Computed values

formula & space group & system & theory & result \\
\hline
Nb$_6$FeSn & Pm$\bar{3}$ & Co$_\text{Fe}$, 1/4 substitution & DFT (PBEsol) & near-Fermi-level density of states (DOS, window half-width ≈ 0.4 eV) 1.019 states/eV per atom; DOS spin polarization near E$_F$ 13.29 %; max. atomic spin moment m$_s$ 1.165 μB \\
Ta$_2$NbMoCo$_{12}$ & C2 & - & HSE06 hybrid DFT & near-Fermi-level density of states (DOS, window half-width ≈ 0.4 eV) 0.508 states/eV per atom \\
HfNbCoSi$_2$ & C2/m & Ga$_\text{Si}$ (next to 3 Co, 4 Hf, 1 Nb and 1 Si), 1/12 substitution & r2SCAN+SOC & near-Fermi-level density of states (DOS, window half-width ≈ 0.4 eV) 0.561 states/eV per atom \\
ScCoSn$_4$ & Fmmm & Zn$_\text{Co}$, 1/4 substitution & r2SCAN meta-GGA & near-Fermi-level density of states (DOS, window half-width ≈ 0.4 eV) 0.550 states/eV per atom \\